Simulation summary

At the HSE level, interstitial C near the interface of SiO2 on 4H-SiC(1-100) (1.1 Å into the amorphous SiO2 from interface 1, bonded to 1 C + 1 O at charge +2, bonded to 1 O + 2 Si at charge -2) (remark: one site in one model; this method missed its lab check) shows a C-13 A_iso for the atom with the most unpaired spin in the +1 charge state of 99.7 MHz.